With PBE, we obtain for PtFe2Mn (space group Pmm2) a maximum first-shell bond length around iron of 3.100 angstrom.
With PBEsol, we obtain for La3FeAl2O9 (space group Cmmm) a maximum first-shell bond length around iron of 1.911 angstrom.
Calculations on Fe2PtNi5 (space group Pmmm) (-1.2% biaxial strain in the (100) plane) with PBEsol yield a maximum first-shell bond length around iron of 2.578 angstrom and an out-of-plane strain normal to (100) of 1.361 %.
With PBE, we obtain for Fe7Mn (space group P2/m) (+3% (001) biaxial strain) a maximum first-shell bond length around iron of 2.525 angstrom and an out-of-plane strain normal to (001) of -2.212 %.
Calculations on ZrFe2SrO6 (space group Imm2) (+1% (001) biaxial strain) with PBEsol yield a maximum first-shell bond length around iron of 2.097 angstrom and an out-of-plane strain normal to (001) of -0.764 %.
With PBEsol, we obtain for NiFe3B2 (space group Fmm2) ([001] axis strained uniaxially by -2%) a maximum first-shell bond length around iron of 2.669 angstrom and a mean lateral strain ε_lat of 0.653 %.
With PBE, we obtain for FeMnB8 (space group P2/m) ([001] axis strained uniaxially by -2%) a maximum first-shell bond length around iron of 2.253 angstrom and a mean lateral strain ε_lat of 0.357 %.
With PBEsol, we obtain for FeCo2Sn3 (space group Cmmm) (-0.5% uniaxial strain along [100]) a maximum first-shell bond length around iron of 2.613 angstrom and a mean lateral strain ε_lat of 0.130 %.
With PBE, we obtain for Sb2RuFeO6 (space group C2/m) (at 10 GPa) a maximum first-shell bond length around iron of 1.956 angstrom and a relative change in volume ΔV/V_0 of -9.534 %.
Calculations on Fe3C (space group Pnma) with PBEsol yield a maximum first-shell bond length around iron of 1.974 angstrom.
With PBEsol, we obtain for NiPdFe (space group Imm2) ([010] axis strained uniaxially by -3%) a maximum first-shell bond length around iron of 2.870 angstrom and a mean lateral strain ε_lat of 1.471 %.
Calculations on FePtNi2 (space group Pmm2) (-1.5% biaxial strain in the (001) plane) with PBE yield a maximum first-shell bond length around iron of 2.722 angstrom and an out-of-plane strain normal to (001) of 1.716 %.
Calculations on CuPt2Fe (space group Pmmm) ([010] axis strained uniaxially by -1%) with PBEsol yield a maximum first-shell bond length around iron of 2.737 angstrom and a mean lateral strain ε_lat of 0.398 %.
With PBEsol, we obtain for NiPtCo2Fe2 (space group Amm2) (+2.4% (010) biaxial strain) a maximum first-shell bond length around iron of 2.612 angstrom and an out-of-plane strain normal to (010) of -2.954 %.
Calculations on Fe3Mn (space group C2/m) ([001] axis strained uniaxially by +4.5%) with PBE yield a maximum first-shell bond length around iron of 2.583 angstrom and a mean lateral strain ε_lat of -0.518 %.
Calculations on Fe2SSe (space group P2_1/m) ([100] axis strained uniaxially by -2%) with PBE yield a maximum first-shell bond length around iron of 2.743 angstrom and a mean lateral strain ε_lat of 0.768 %.